Simulation summary

[PBEsol] SiGe5N8 [Pm], C substituting for N (site 4 of 8), 1 in 16: unit-cell parameter a = 8.003 Å, unit cell dimension b = 3.083 Å, c = 8.037 Å, ⟨d⟩ from the doped site to its 3 NNs = 1.891 Å, ΔV_atom/V_atom = 1.095 %
[vdW-DF-cx] TiPdGe [P-62m], (10-10) surface, 9.5 Å film (remark: doubtful: it includes the strain energy of another functional's geometry): surface energy γ = 2.12 J/m²
[PET-OMAD-S+D3(BJ) (machine-learned potential)] tetragonal B2Te5 [I4/m]: atomic volume = 23.4 Å³ per atom
[PET-MAD-S 1.6 (machine-learned potential)] Al4P2AsSb [R3m], neutral As-on-Al antisite (next to 4 P), 32-atom cell, from the pure elements: defect formation energy = 2.71 eV